Computed values

## tetragonal GeO2, nitrogen-on-oxygen substitution neighboring a nitrogen-on-oxygen substitution, charge -1, spin 1/2, about C1 symmetry, nucleus: Ge with 2 N at 1.83 to 1.91 Å and 4 O at 1.89 to 2.00 Å, 1.91 Å from the atom with the most spin
PBEsol on HSE06 geometries results
nuclear quadrupole coupling constant C_Q of ⁷³Ge: -32.2 MHz
N↑ − N↓ in the atom's Voronoi cell: -0.008 electrons